Simulation summary

## amorphous SmTaO4 on 4H-SiC
dielectric-dependent PBE0 results
remark: a learned potential made the glass; 4f levels left out
calculated insulator gap: 5.752 eV

## a-Zr0.9La0.1O1.19N0.51/gallium nitride interface
dielectric-dependent PBE0 results
remark: a learned potential made the glass
calculated insulator gap: 3.750 eV

## a-Y0.8Ga0.2O1.5/gallium nitride interface
dielectric-dependent PBE0 results
remark: a learned potential made the glass
calculated insulator gap: 5.535 eV

## amorphous Ca0.7Si0.3O1.3 on 4H-SiC
dielectric-dependent PBE0 results
remark: a learned potential made the glass
calculated insulator gap: 6.336 eV